DFT (LDA) run on Se2 Te1 Zn3 (Imm2, no. 44) finished: direction-averaged hole mass mh (harmonic mean) = 0.195 m_0